Calculated properties

formula  symmetry  system  method  remark  result
TiF4/α-Al2O3(0001) adsorption system, bare surface  -  coverage 0.73 per nm², intact  RPBE-D3//r2SCAN+rVV10  not checked against measurements; partly dissociated, with a bond stretched by over 18%  adsorption energy, negative when adsorption is favourable -3.60 eV
Si0.5Ge0.5(100)(2×1) with one Cl per dimer atom  -  etch step (*Si)SiCl3 + H(g) → *Si• + SiHCl3(g) (H• breaking the last Si-Si back bond; once the site has reacted with 2 Cl2), 1.22 nm² cell  r2SCAN+rVV10  not checked against measurements; includes the strain of a crowded layer; one random arrangement of the alloy  pre-reaction adsorption energy, negative for a bound state -0.07 eV
bixbyite In2O3  Ia-3  zinc substituting for indium next to hydrogen at an interstitial site, charge 0, C1 symmetry, local vibrational mode: the highest of 3, mainly a stretch of O-H  r2SCAN  rough, as the stretch pulls hard on its neighbours  harmonic frequency shift on replacing the defect's hydrogen with deuterium -770.6 cm^-1; harmonic H/D frequency ratio with the defect's H replaced by D 1.367; harmonic isotopic shift on replacing ¹⁶O with ¹⁸O at a site 1.01 Å from the defect's H -10.7 cm^-1
wurtzite AlN with 25% La on the cation sublattice  -  stress-free, one quasi-random Al36La12N48 cell  HSE06  not checked against measurements  a lattice parameter 3.315 Å; c-axis lattice parameter 5.274 Å
reaction acac* + HI* → Hacac* + I* on Ru(0001)  -  Hacac: acetylacetone (enol), acac: acetylacetonate  rev-vdW-DF2  -  I–H distance in the transition state, breaking bond 1.72 Å; O···H distance in the TS geometry (bond making) 1.98 Å; magnitude of the TS imaginary frequency with the slab atoms held fixed 75 cm^-1; Bader charge on the adsorbate in the transition state (net) -1.00 e; E_ZPE(TS) − E_ZPE(IS) -0.01 eV
wurtzite GaN with 50% Sc on the cation sublattice  -  (0001) film at +3% biaxial strain, one quasi-random Ga24Sc24N48 cell, single domain  r2SCAN  not checked against measurements  e33 4.03 C m⁻²; e31 -0.57 C m⁻²; e15 -0.04 C m⁻²; e31,f -4.50 C m⁻²
dissociation of adsorbed CH3CH2CH2 into CH3CH2CH* and H* on Al-terminated RuAl(100)  -  -  r2SCAN+rVV10//rev-vdW-DF2  the same calculation in rev-vdW-DF2 missed its lab check  activation barrier relative to the adsorbed reactant 1.89 eV
gas-phase reaction NbF5(CO) → NbF5 + CO  -  -  ωB97M-V//PBE0-D3(BJ)  not checked against measurements  bond-breaking enthalpy at 298 K 30.2 kJ/mol; reaction free energy at 298 K and 1 bar -11 kJ/mol; reaction free energy at 500 K and 1 bar -39 kJ/mol; reaction free energy at 700 K and 1 bar -67 kJ/mol